{"compound": "CoFe3B2", "space_group": "Fmm2, orthorhombic", "method": "MACE-MPA-0 (machine-learned potential)", "polycrystalline shear wave velocity [km s⁻¹]": 4.443, "Debye temperature (elastic) [K]": 707.0}
{"compound": "In2Au5Sb2", "space_group": "P-3m1, trigonal", "method": "r²SCAN", "unit-cell parameter a [angstrom]": 4.053, "lattice parameter c [angstrom]": 14.33, "theoretical density [g/cm^3]": 11.88, "average distance from each atom to its closest neighbor [angstrom]": 2.821, "separation of the closest pair of atoms [angstrom]": 2.780}